Calculated properties

YPt2Al (space group P6_3/mmc), (11-20) face, 10.8-Å-thick slab / vdW-DF-cx (remark: doubtful: it includes the strain energy of another functional's geometry) / surface energy: 1.84 J/m2